Computed values

Crystal	Symmetry	Case	Theory	Result
Rb4LaSb3O8	P3m1, No. 156	no spin	r2SCAN	density 4.75 g/cm³; cohesive energy 4.32 eV/atom
IrS4	P2_1/c, No. 14	-	r2SCAN+rVV10	density 5.72 g/cm³; energy above competing phases 57 meV/atom; cohesive energy 4.26 eV/atom; states at Fermi level 0.45 per eV per atom
Sr23CaSn4O32	Cmmm, No. 65	-	r2SCANh	magnetic moment 0.00 μB per atom
CaCoGe2O6	C2/c	-	r2SCAN+U	formation energy -2.16 eV per atom